compound; symmetry; case; functional; remark; result
Nb4TaTi3Si4; C2/m; -; DFT (r2SCAN); -; formation energy -0.63 eV atom⁻¹
BeCdGe2As4; I-42m; cell parameters taken from BeZnGe2As4; DFT (r2SCAN); -; "mean nearest-neighbour distance 2.297 Å; mean distance d_avg of the 4 nearest atoms from the Cd site 2.537 Å"
PbBiO2F; P21/m; -; DFT (r2SCAN); -; formation energy -1.66 eV atom⁻¹
Ga5P2As2Sb; Imm2; -; DFT-LDA; -; directionally averaged hole effective mass (harmonic mean) 0.107 m_0
K2HfCl4Br2; I4/m; -; TM; -; calculated energy gap 3.85 eV
As2OSe2; C2/m; -; HSE06+D3(BJ); -; calculated smallest valence-to-conduction band gap at the same k-point 1.365 eV
Ti2NbZn3; P4/mmm; -; DFT (PBEsol); -; bulk modulus B 135 GPa
CaMgSb; I4/mmm; -; DFT (PBEsol); -; formation energy -0.76 eV atom⁻¹
LuOBr; P4/nmm; -; optB88-vdW; doubtful: it includes the strain energy of another functional's geometry; formation energy -3.25 eV atom⁻¹
KIn2TaSe4; I-42m; -; r2SCAN+D3(BJ); -; effective mass of electrons 1.00 m_0
VSnS2Se2; P-3m1; +2% (0001) biaxial strain, out-of-plane dimension fixed; PBEsol+DMFT; -; "max. long-lived d moment (PM state) 1.072 Bohr magnetons; maximum short-time (τ = 0) d-shell moment 2.015 Bohr magnetons; QP mass enhancement 2.037"
Rb2TlInBr4; P2/m; -; r2SCAN+rVV10+SOC; -; mean atomic volume 37.9 A^3/atom
LiScTe2; P-3m1; -; MACE-MPA-0 (machine-learned potential); -; bulk modulus B 37 GPa
SrAlGaGe2O8; P3; -; SevenNet-l3i5 (machine-learned potential); -; elastic-constant Debye temperature T_D 382.2 K
ScAlN2; P2/m; -; PET-MAD-S 1.6 (machine-learned potential); -; mean atomic volume 9.8 A^3/atom
TiSi2C3; P3m1; -; PET-OMat-S (machine-learned potential); -; "shear modulus (VRH average) 84.67 GPa; VRH Young's modulus 220.2 GPa; second-order elastic constant C11 365.1 GPa; second-order elastic constant C12 100.8 GPa; second-order elastic constant C13 80.76 GPa; second-order elastic constant C33 399.9 GPa"